DFT results

Task: estimate the HSE06-D3(BJ)//r2SCAN+rVV10 result for the etch step (*Ge)GeH2Cl → *GeH + GeHCl(g) (GeHCl leaving) on (111)-oriented germanium in which every top surface atom carries one H atom (1.25 nm² cell) (remark: r2SCAN+rVV10 missed its lab check on desorption).
Answer: ΔEr (final state: separated products) 1.94 eV

Task: estimate the r2SCAN+rVV10//rev-vdW-DF2 result for the reaction Rh(EtCp)(cod)* + O* → Rh(cyclo[C(CHCH3)CHCHCHCH])(cod)* + OH* on Rh(100) (cod: 1,5-cyclooctadiene) (remark: this method puts whole depositions too far uphill; an adsorbed state has a lower form, perhaps behind a barrier; an adsorbate's ring lies on the surface, and has nearly left its metal).
Answer: energy change of the surface reaction, each species adsorbed on its own -2.35 eV

Task: estimate the RPBE//rev-vdW-DF2 result for splitting of chemisorbed PF2 into adsorbed PF and a fluorine adatom on Al-terminated NiAl(100) (remark: not checked against measurements; an adsorbate has partly split).
Answer: energy change of the surface reaction, each species adsorbed on its own -1.29 eV

Task: estimate the r2SCAN+rVV10//rev-vdW-DF2 result for splitting of chemisorbed SiBr3N(CH3)2 into adsorbed SiBr2N(CH3)2 and a bromine adatom on Si-terminated Mo5Si3(110) (remark: not checked against measurements).
Answer: energy change of the surface reaction, each species adsorbed on its own -1.86 eV